DFT results

Crystal, Symmetry, System, Theory, Remark, Isotropic component of the aluminum-27 hyperfine interaction [MHz], Axial hyperfine coupling constant b of ²⁷Al with A∥ = a + 2b [MHz]
α-Al2O3, -, "aluminum vacancy (V(Al)), charge -2, spin 1/2, about C1 symmetry, nucleus: Al with 6 O at 1.86 to 1.94 Å, 1.89 Å from the atom with the most spin", DD-PBE0 on HSE06 geometries, the isotropic part lacks core polarization, -20.1, 1.14
wurtzite AlN, P63mc, "interstitial H next to interstitial N, charge -1, spin 1/2, about Cs symmetry, nucleus: Al with 4 N at 1.78 to 1.89 Å, 3.33 Å from the atom with the most spin", r²SCAN on HSE06 geometries, this charge is never the stable one; the isotropic part lacks core polarization, -4.81, 1.98